{"compound": "perovskite KTaO3", "system": "(001) film at 0% biaxial strain, space group Pm-3m", "method": "DD-PBE0 on r2SCAN+rVV10 geometries", "remark": "not checked against measurements", "computed bandgap energy [eV]": 3.8}
{"compound": "RP-structured Ca2HfO4", "system": "Pbca (No. 61), (001) film strained biaxially by 0%", "method": "r2SCAN+rVV10", "remark": "not checked against measurements", "computed bandgap energy [eV]": 4.9}
{"compound": "Pca2₁ ZrO2 with Ga on 3.12% and Nb on 3.12% of the cation sites", "system": "unstressed, disorder represented by a single Zr30GaNbO64 quasirandom cell", "method": "r2SCAN+rVV10", "remark": "not checked against measurements", "computed bandgap energy (counting any defect levels) [eV]": 3.5}
{"compound": "GaN with 25% cation-site La doping in the layered-hexagonal (h-BN-type) phase, layers held planar", "system": "unstressed, disorder represented by a single Ga36La12N48 quasirandom cell", "method": "DFT (LDA)", "remark": "the same calculation in HSE06 missed its lab check", "computed bandgap energy (counting any defect levels) [eV]": 0.8}